Calculations on the AlCl3F* → AlCl3* + F* elementary reaction on Al-terminated Al3Ta ((110) facet) with an F precoverage of 8.6 per nm² (1.4 nm² of surface per periodic cell) with optB88-vdW//rev-vdW-DF2 (remark: the same calculation in rev-vdW-DF2 missed its lab check on clean surfaces' barriers; the surface itself rearranges; an adsorbed state may be short-lived; only an estimate, as no saddle converged) yield a forward activation barrier from the adsorbed reactant of 1.85 eV.

With r2SCAN+rVV10//rev-vdW-DF2, we obtain for the reaction Ru(CH2CHCHCH2)(PhEt)* → Ru(CH2CHCCH2)(PhEt)* + H* on Ru(10-15) precovered with 5.9 CO per nm² (1.69 nm² cell, PhEt: ethylbenzene) (remark: the same calculation in rev-vdW-DF2 missed its lab check on clean surfaces' barriers; an adsorbed state may be short-lived) a forward activation barrier from the adsorbed reactant of 0.67 eV.